Calculated properties

Compound & Symmetry & System & Theory & Remark & Result \\
\hline
CTe2 & Pnma & - & BEEF-vdW & - & volume 46.2 Å³/atom \\
NiPtO$_{4}$ & #164 & uniaxial strain ε = -1% along [0001] & rVV10 & doubtful: the gap is so narrow that the bands may be inverted & mean electron mass 1.20 m_e \\
Ni$_{2}$Si & #225 & constrained to the Pd$_{2}$Si lattice & optB86b-vdW & - & density of states within about 0.2 eV of the Fermi level 0.848 states/eV per atom; mean Fermi velocity 3.934 10⁵ m/s; largest spin moment on one atom 0.000 μB \\
CsSrH$_{3}$ & #221 & - & PBEsol & - & lattice constant a 4.802 Å; density 3.352 g/cm³; mean distance to the nearest neighbour 2.600 Å; shortest distance from Cs to its first shell of neighbours 3.396 Å; longest distance from Cs to its first shell of neighbours 3.396 Å \\
InAl$_{3}$P$_{4}$ & #38 & (100)-plane biaxial strain: -2% & PBEsol & - & lowest optical phonon at the zone centre (negative if imaginary) 59.70 cm⁻¹ \\
PtSi$_{2}$ & #58 & - & LDA+SOC & - & density of states within about 0.2 eV of the Fermi level 0.354 states/eV per atom \\
Ti3AlC2 & P63/mmc & -1% biaxial strain in the (11-20) plane & TM & - & volume 12.4 Å³/atom \\
CdHg3S4 & P-43m & +1.5% biaxial strain in the (110) plane & PBEsol & - & volume 25.7 Å³/atom \\